Simulation summary

compound & symmetry & case & functional & remark & result \\
\hline
Mo (molybdenum) & Im-3m & cleavage fracture on a (100) plane decorated with Au_Mo substitutional defects, 1 Au per 4 primitive in-plane unit cells (planar density 2.52 × 10¹⁴ cm⁻²), electrically neutral cell, fracture plane between layers initially 1.58 Å apart & r2SCAN+rVV10 on r2SCAN geometries & not checked against measurements; r2SCAN probably overstates the clean faces' magnetism & relaxed work of separation (both faces together) 6.38 J/m² \\
5-atom Rh cluster on the bare m-WO3(001) surface & - & most stable isomer lying flat on the surface & r2SCAN+rVV10 & may include a change of the surface itself; the flat form isn't level & shortest Rh-Rh distance within the cluster 2.32 Å; shortest distance to a surface O atom 2.09 Å; net Bader charge on the cluster 1.63 e; net Hirshfeld spin moment on the cluster 4.7 μB; adhesion energy against the free cluster frozen in this shape (positive if bound) 5.98 eV \\
the product complex of the gas-phase protolysis Rh(C2H4)2Cp + CH3SH → Rh(C2H4)2(CH3S) + CpH & - & singlet & ωB97X-D3(BJ) & - & Rh-C distance (bond that the reaction breaks) 2.12 Å; Rh-C Mayer bond order (bond that the reaction breaks) 2.38; H-S distance (bond that the reaction breaks) 2.62 Å; H-S Mayer bond order (bond that the reaction breaks) 0.00; Rh-S distance (bond that the reaction forms) 2.43 Å; Rh-S Mayer bond order (bond that the reaction forms) 0.85 \\
SiO2 on GaN(1-100) & - & N atom (bonded to 1 Si at 1.78 Å and 3 Ga at 1.89 to 1.99 Å; 1.9 Å from the defect's centre; 0.9 Å into the GaN from the interface) at a Ga dangling bond (backed by three N) (charge +1; 1.0 Å into the GaN from the interface) in a stack & r2SCAN ΔSCF on HSE06 geometries & atoms' shifts narrowly missed their lab check; one small model of the interface & core-level N 1s binding-energy shift (relative to the same atom without the defect) 1.08 eV \\
the reaction Al(CH3)3I* → Al(CH3)2I* + CH3* on Al/Cu-terminated θ-CuAl2(101) & - & - & rev-vdW-DF2 & this method missed its lab check & activation barrier from the adsorbed reactant 0.70 eV \\
O interstitial in amorphous In-Zn-O (In:Zn = 2:1) & - & mean over sites, Fermi level at the conduction band minimum, against ½O2 & HSE06 & a learned potential made the glass; not checked against measurements, and a related check on crystals missed & formation energy (charge -2) -0.45 eV \\
the reaction Ta(CH3)3Cl2* → Ta(CH3)3Cl* + Cl* on Si-terminated TaSi2(10-12) precovered with 6.5 I per nm² & - & 1.53 nm² cell & RPBE//rev-vdW-DF2 & the saddle has no imaginary mode on a rigid slab; the surface itself rearranges; the layer rearranges into a higher form than its reference, and a lower one may exist; the search may have missed a lower arrangement of the layer; the saddle is mainly another motion than the bond's breaking & energy of the transition state relative to the gas-phase reactant 2.99 eV \\
Al2O3 & R-3c & cleavage through a sheet of interstitial H in the (01-12) plane, corundum-type structure, 4.1 H per nm² or 1 per primitive cell of the plane, neutral cell, cut between atomic planes 1.35 Å apart, with O outermost on both sides & r²SCAN & not checked against measurements; may depend on the slab's thickness & change in the relaxed work of separation per H atom (its segregation energy from the crystal to the new surface, negative if it embrittles) -2.09 eV; relative change in the relaxed work of separation (from the pure crystal's) -34.9 %; relaxed work of separation (both faces together) 2.56 J/m² \\
SiH3CH3 adsorbed on the Mo-precovered (19.4 nm⁻²), Si-terminated (112) surface of tetragonal MoSi2 & - & in-plane cell area 1.24 nm² & r2SCAN+rVV10//rev-vdW-DF2 & the same calculation in rev-vdW-DF2 missed its lab check on clean surfaces; an adsorbed state may be short-lived; it may split as it lands & adsorption energy (negative if bound) -2.40 eV \\
Si(110) surface with all other sites capped by H & - & band of the symmetric Si-Cl stretch of Cl bonded to Si (mixed with the Si-Si stretch of Si bonded to three Cl and Si; one mode per cell) at the reacting site after the step SiHCl3(g) → SiCl3* + H* (at two bonded surface atoms (bare Si and bare Si)), in-plane cell area of 1.3 nm² & r2SCAN+rVV10 & the product may have lower forms & share of the named motion in the band 60 % \\
amorphous Ga-Zn oxide (Ga:Zn = 1:1) & - & O atom (bonded to 2 Ga and 1 Zn; 3.75 Å from the defect) at interstitial H (charge -1; as H on metal; nearest metals Zn at 1.6 Å, Zn at 1.8 Å, Ga at 2.8 Å, Zn at 2.9 Å and Zn at 2.9 Å) & r²SCAN & such values missed their lab check; a learned potential made the glass; usually not the lowest form at this charge & quadrupole coupling C_Q of ¹⁷O 5.40 MHz; field-gradient asymmetry η 0.71 \\
amorphous-phase Si2N2O & - & reaction Si-N + HCl → Si-Cl + H-N of one molecule with one Si-N bond, for a single 1.73 Å bond selected for its low transition-state energy, attacked Si coordinated by 1 O and 3 N, leaving N by 3 Si at 93° and 156° to that bond & r2SCAN+rVV10 & barely checked against measurements; a learned potential made the glass; probably about 0.2 eV too low, to judge by coupled cluster on molecules; the attacked bond doesn't fully break; a higher saddle may lie on the way & transition-state energy (relative to the free gas and the empty glass) 0.91 eV; activation barrier (from the molecule's lowest state beside the bond) 0.65 eV \\